First-principles data

Task: estimate the PBE0-D3(BJ)//ωB97X-D3(BJ) result for gaseous Mg(iPr-amd) (name: (N,N'-diisopropylacetamidinato)magnesium) (remark: not checked against measurements).
Answer: vertical ionization potential 5.88 eV, adiabatic IP 5.73 eV, vertical first electron affinity 0.29 eV, electron affinity (adiabatic) 0.45 eV and VDE of the anion 0.56 eV